Calculated properties

Within HISS, the (010) surface of Ti4Ir3 (P-1) (11.5 Å film) (remark: doubtful: it includes the strain energy of another functional's geometry) is found to have a γ_surf of 2.24 J m⁻². Within PBEsol, the (010) surface of Zr2NiSi2 (C2/m) (3.9 Å film) is found to have a γ_surf of 2.46 J m⁻².